{"compound": "low-density amorphous structure of InGaZnO4 at 5.24 grams per cubic centimetre", "system": "In atom (bonded to 6 O; 3.64 Å from the defect) at an O vacancy holding one H (charge -1; as H on metal; the missing O was bonded to 1 In, 2 Ga and 1 Zn; nearest metals Zn at 1.6 Å, In at 2.0 Å, Ga at 2.3 Å, In at 3.2 Å and Ga at 3.4 Å)", "method": "LAK on r2SCAN geometries", "remark": "such values missed their lab check, which had only other elements; a learned potential made the glass; it may ionize in a larger cell; metals trap two of the electrons, and in HSE06 such forms are almost never as stable as charge +1", "quadrupole coupling C_Q of ¹¹⁵In [MHz]": 266}